Computed values

binary-encounter-Bethe (BEB) theory on G0W0 levels//ωB97X-D3(BJ) gives gaseous Mg(OEt)2 (name: diethoxomagnesium) (remark: not checked against measurements) a total electron ionization cross section at 10 eV of 0.0684 Å², a total electron ionization cross section at 12 eV of 0.885 Å², a total electron ionization cross section at 15 eV of 2.67 Å², a total electron ionization cross section at 20 eV of 6.72 Å², a total electron ionization cross section at 30 eV of 12.6 Å² and a total electron ionization cross section at 50 eV of 17.4 Å².
binary-encounter-Bethe (BEB) theory on G0W0 levels//ωB97X-D3(BJ) predicts that gaseous BHBr (name: bromohydridoboron) (remark: not checked against measurements) has a total electron ionization cross section at 10 eV of 0.138 Å², a total electron ionization cross section at 12 eV of 0.378 Å², a total electron ionization cross section at 15 eV of 1.38 Å², a total electron ionization cross section at 20 eV of 3.08 Å², a total electron ionization cross section at 30 eV of 5.19 Å² and a total electron ionization cross section at 50 eV of 6.58 Å².
binary-encounter-Bethe (BEB) theory on Hartree-Fock orbitals with an ωB97M-V threshold gives gaseous HfH(iPr)3 (name: hydridotriisopropylhafnium) (remark: not checked against measurements) a total electron ionization cross section at 10 eV of 0.976 Å² and a total electron ionization cross section at 12 eV of 2.30 Å².
binary-encounter-Bethe (BEB) theory on G0W0 levels//ωB97X-D3(BJ) gives gaseous NBr2 (name: nitrogen dibromide) (remark: not checked against measurements) a total electron ionization cross section at 10 eV of 0.00111 Å², a total electron ionization cross section at 12 eV of 0.475 Å², a total electron ionization cross section at 15 eV of 1.91 Å², a total electron ionization cross section at 20 eV of 4.39 Å², a total electron ionization cross section at 30 eV of 7.49 Å² and a total electron ionization cross section at 50 eV of 9.80 Å².
binary-encounter-Bethe (BEB) theory on G0W0 levels//ωB97X-D3(BJ) predicts that gaseous ZnEt(NHtBu) (name: (tert-butylamido)(ethyl)zinc) (remark: not checked against measurements) has a total electron ionization cross section at 10 eV of 0.381 Å², a total electron ionization cross section at 12 eV of 1.05 Å², a total electron ionization cross section at 15 eV of 3.38 Å², a total electron ionization cross section at 20 eV of 8.37 Å², a total electron ionization cross section at 30 eV of 15.6 Å² and a total electron ionization cross section at 50 eV of 21.8 Å².
binary-encounter-Bethe (BEB) theory on G0W0 levels//ωB97X-D3(BJ) gives gaseous MoO2(OiPr) (name: isopropoxodioxomolybdenum) (remark: not checked against measurements) a total electron ionization cross section at 10 eV of 0.0787 Å², a total electron ionization cross section at 12 eV of 0.376 Å², a total electron ionization cross section at 15 eV of 1.86 Å², a total electron ionization cross section at 20 eV of 5.61 Å², a total electron ionization cross section at 30 eV of 11.2 Å² and a total electron ionization cross section at 50 eV of 16.1 Å².
binary-encounter-Bethe (BEB) theory on Hartree-Fock orbitals with an ωB97M-V threshold gives gaseous FeI2 (name: iron diiodide) (remark: not checked against measurements; its ionization threshold is unsure) a total electron ionization cross section at 10 eV of 0.00721 Å².
binary-encounter-Bethe (BEB) theory on G0W0 levels//ωB97X-D3(BJ) predicts that gaseous S(OH)2 (name: dihydroxosulfur) (remark: not checked against measurements) has a total electron ionization cross section at 10 eV of 0.0932 Å², a total electron ionization cross section at 12 eV of 0.410 Å², a total electron ionization cross section at 15 eV of 1.10 Å², a total electron ionization cross section at 20 eV of 2.55 Å², a total electron ionization cross section at 30 eV of 4.82 Å² and a total electron ionization cross section at 50 eV of 6.88 Å².
binary-encounter-Bethe (BEB) theory on G0W0 levels//ωB97X-D3(BJ) gives gaseous GeCl3(NEt2) (name: trichloro(diethylamino)germane) (remark: not checked against measurements) a total electron ionization cross section at 10 eV of 0.0954 Å², a total electron ionization cross section at 12 eV of 0.435 Å², a total electron ionization cross section at 15 eV of 3.20 Å², a total electron ionization cross section at 20 eV of 9.50 Å², a total electron ionization cross section at 30 eV of 18.4 Å² and a total electron ionization cross section at 50 eV of 25.5 Å².
binary-encounter-Bethe (BEB) theory on G0W0 levels//ωB97X-D3(BJ) predicts that gaseous GeH3(NiPr2) (name: (diisopropylamino)germane) (remark: not checked against measurements) has a total electron ionization cross section at 10 eV of 0.338 Å², a total electron ionization cross section at 12 eV of 0.797 Å², a total electron ionization cross section at 15 eV of 3.40 Å², a total electron ionization cross section at 20 eV of 9.18 Å², a total electron ionization cross section at 30 eV of 17.4 Å² and a total electron ionization cross section at 50 eV of 23.8 Å².
binary-encounter-Bethe (BEB) theory on G0W0 levels//ωB97X-D3(BJ) gives gaseous GeCl(OH)2 (name: chlorodihydroxogermanium) (remark: not checked against measurements) a total electron ionization cross section at 10 eV of 0.0418 Å², a total electron ionization cross section at 12 eV of 0.199 Å², a total electron ionization cross section at 15 eV of 1.30 Å², a total electron ionization cross section at 20 eV of 3.56 Å², a total electron ionization cross section at 30 eV of 6.85 Å² and a total electron ionization cross section at 50 eV of 9.70 Å².
binary-encounter-Bethe (BEB) theory on G0W0 levels//ωB97X-D3(BJ) gives gaseous RuH2F (name: fluorodihydridoruthenium) (remark: not checked against measurements; a species has a lower, rearranged form) a total electron ionization cross section at 10 eV of 0.0539 Å², a total electron ionization cross section at 12 eV of 0.464 Å², a total electron ionization cross section at 15 eV of 1.49 Å², a total electron ionization cross section at 20 eV of 3.39 Å², a total electron ionization cross section at 30 eV of 5.79 Å² and a total electron ionization cross section at 50 eV of 7.70 Å².
binary-encounter-Bethe (BEB) theory on G0W0 levels//ωB97X-D3(BJ) predicts that gaseous SiH2(OH) (name: dihydrido(hydroxo)silicon) (remark: not checked against measurements) has a total electron ionization cross section at 10 eV of 0.189 Å², a total electron ionization cross section at 12 eV of 0.432 Å², a total electron ionization cross section at 15 eV of 1.08 Å², a total electron ionization cross section at 20 eV of 2.43 Å², a total electron ionization cross section at 30 eV of 4.36 Å² and a total electron ionization cross section at 50 eV of 5.82 Å².
binary-encounter-Bethe (BEB) theory on Hartree-Fock orbitals with an ωB97M-V threshold predicts that gaseous TaF2 (name: tantalum difluoride) (remark: not checked against measurements; a ground state's spin is unsure) has a total electron ionization cross section at 10 eV of 0.359 Å², a total electron ionization cross section at 12 eV of 0.919 Å² and a total electron ionization cross section at 15 eV of 1.62 Å².
binary-encounter-Bethe (BEB) theory on G0W0 levels//ωB97X-D3(BJ) predicts that gaseous Si(OMe)3(Me-amd) (name: (N,N'-dimethylacetamidinato)trimethoxysilane) (remark: not checked against measurements) has a total electron ionization cross section at 10 eV of 0.334 Å², a total electron ionization cross section at 12 eV of 1.34 Å², a total electron ionization cross section at 15 eV of 4.06 Å², a total electron ionization cross section at 20 eV of 11.0 Å², a total electron ionization cross section at 30 eV of 21.6 Å² and a total electron ionization cross section at 50 eV of 30.8 Å².
binary-encounter-Bethe (BEB) theory on G0W0 levels//ωB97X-D3(BJ) predicts that gaseous CHClI2 (name: chlorodiiodomethane) (remark: not checked against measurements) has a total electron ionization cross section at 10 eV of 0.0899 Å², a total electron ionization cross section at 12 eV of 1.56 Å², a total electron ionization cross section at 15 eV of 4.37 Å², a total electron ionization cross section at 20 eV of 8.47 Å², a total electron ionization cross section at 30 eV of 13.4 Å² and a total electron ionization cross section at 50 eV of 16.5 Å².